Calculated properties

According to PBE, Sc2Ge2Te5 (P-3m1) (+4.5% biaxial strain in the (0001) plane, other dimensions held) has a computed smallest direct gap of 0.782 eV.

According to PET-MAD-S 1.6 (machine-learned potential), hafnium tantalum aluminum carbide (HfTaAlC) (P-3m1) has an elastic constant C44 of 138.3 GPa.